DFT results

formula; symmetry; theory; lowest optical phonon at the zone centre (negative if imaginary) [cm⁻¹]
F6GeInLi; No. 149; LC-ωPBE; 40.96
AlAs4BIn2; No. 38; r2SCAN; 48.15